Al1 Ga1 O3 (R-3), (11-20) face, t_film = 7.4 Å by revPBE+D3(BJ) => EA 4.68 eV
zinc-blende InN, (110) face, t_film = 7.0 Å by DFT-PBE => EA 4.40 eV [measured: InN (P63mc): electron affinity 5.8 eV]
C2 Pt1 Rb2 (P-3m1), (11-20) face, t_film = 8.2 Å by HSE06@PBE => EA 1.76 eV
Mo1 S5 Se1 W2 (Cm), two-dimensional (2D) nanosheet, number of layers: 1 by DFT-PBE (remark: doubtful) => EA 3.99 eV
Al1 O3 Y1 (R-3c), (11-20) face, t_film = 5.3 Å by DFT-r2SCAN => EA 1.95 eV
B1 PbS, (001) face, t_film = 8.8 Å by DFT-PBEsol => EA 3.58 eV [measured: PbS (Fm-3m): electron affinity 4.6 eV (300 K)]
Bi2 Sb2 Se1 Te5 (Cm), (010) face, t_film = 6.4 Å by DFT-PBE => EA 4.41 eV
Mo1 Se2, two-dimensional (2D) nanosheet by PW91 => EA 3.97 eV
ordered Si₀.₅Sn₀.₅ (Imm2), (010) face, 3.7 Å thick hydrogen-passivated film by DFT-r2SCAN => EA 3.24 eV
Ga1 Se1, point defect Se_Ga[0] in a sheet, supercell of 64 atoms by DFT (LDA) (remark: doubtful) => EA 5.37 eV
rock-salt LiF, (001) face, t_film = 13.7 Å by MS2 => EA 0.58 eV [measured: LiF (Fm-3m): electron affinity 1 eV (nanostructure, 15 nm nanocrystalline film on Si(001), not epitaxial, (e)]
2H-ZnSe, (10-10) face, t_film = 13.8 Å by DFT (LDA) => EA 4.33 eV [measured: ZnSe (cubic, F-43m): electron affinity 4.09 eV]